Computed values

* GaN in P63mc, no. 186, Ca_Ga at an (a+c)-type threading mixed dislocation, Burgers vector 1/3⟨11-23⟩, line along [0001], glide plane (1-100), lowest core structure found, one defect per 10.4 Å of line: DFT (r2SCAN) dNN(Ca), bulk, q = -1 2.22 Å, Löwdin charge of Ca in the bulk, charge state -1 1.83 e